Crystal, Space group, Case, Method, Remark, Result, experiment
(112̄0)-oriented Sn₂Si₃C₄Ge surface, "P3m1, No. 156", 3.4 Å slab, r2SCAN, doubtful: it includes the strain energy of another functional's geometry, γ_surf 0.97 J/m^2, -
MgB₂TiO₆, "R3̄, No. 148", "Cu_{Mg}, 25% Cu doping", revPBE, -, total spin moment ms of the cell 1 Bohr magnetons; largest single-site spin moment (m_max) 0.628 Bohr magnetons, -
GaInZn₂Sc₂O₈, "Cm, No. 8", "neutral V_{Sc} (site 1 of 2), supercell of 28 atoms", PBEsol, -, mean radial displacement of the defect's first coordination shell (positive outward) 0.159 Å; displacement d_max of the most displaced host atom 0.405 Å, -
GeSi₃, "Cm, No. 8", "P_{Si} (site 4 of 6), 8.33% P doping", PBEsol, -, calculated highest occupied to lowest unoccupied eigenvalue gap 0.000 eV, -
HfZrO4, P21/m, "(010) surface, 7.1 Å film", r2SCAN, -, electron affinity (EA) 2.04 eV, -
Ge₂ScBi₃Se₄Te₄, "Pmm2, No. 25", -, MACE-MPA-0 (machine-learned potential), -, enthalpy of formation -0.32 eV atom⁻¹, -
(101̄0)-oriented tungsten mononitride surface, "P6₃mc, No. 186", 10.0 Å slab, PBE, -, work function Φ 4.82 eV, WN (phase not stated): work function = 5 eV
VSiC2, P3m1, "neutral Si vacancy (site 2 of 2), 32-atom cell, from the pure elements", PBEsol, -, defect formation enthalpy ΔHf 5.92 eV, -